{"formula": "cubic RbCdF3", "xc": "r2SCAN meta-GGA", "magnetic moment [μ_B/atom]": 0.00}
{"formula": "hexagonal YSb (yttrium antimonide)", "sg": "No. 194", "measured": "YSb (Fm-3m): cohesive energy 911 kJ/mol (heats of formation); YSb (cubic, Fm-3m): density 5.97 g/cm³", "xc": "r²SCAN+rVV10", "density [g/cc]": 4.79, "formation energy ΔE_cp relative to the most competing phases [meV per atom]": 286, "cohesive energy [eV per atom]": 4.69, "DOS(E_F) [per eV per atom]": 0.04}